First-principles data

Within HSE03, rhombohedral Cd$_2$InN in R$\bar{3}$m (lattice parameters set to Mg$_2$InN values) is found to have a calculated band gap of 0.00 eV. monoclinic Zr$_4$NbV$_3$W$_4$ in P2/m was studied in PET-OMAD-S (machine-learned potential), where its bulk modulus equals 162 GPa. tetragonal Ni$_2$AuAl in P4/mmm was studied in HISS, where its volume equals 12.6 Å³/atom. Within r2SCAN, triclinic Ta$_2$AsP$_3$ in P1 is found to have a volume of 16.5 Å³/atom.